Computed values

| crystal | case | functional | density of states within about 0.4 eV of the Fermi level [states/eV per atom] | spin polarisation near the Fermi level [%] | net spin moment of the cell [μB] | largest spin moment on one atom [μB] |
|---|---|---|---|---|---|---|
| C38-type MnAlGe | Cu_Mn, 1-in-8 replacement | LDA | 0.464 | -3.19 | 15.54 | 2.534 |